DFT results

With DFT (LDA), we obtain for a neutral Pd antisite on the Te site (4-fold site) in rhombohedral Pd3Te8 (No. 148) (33 atoms/cell) a DOS near EF (about ±0.4 eV) of 0.551 states/eV per atom.
With HSE12, we obtain for monoclinic Y5SiSe5 (No. 12) a DOS near EF (about ±0.4 eV) of 0.179 states/eV per atom.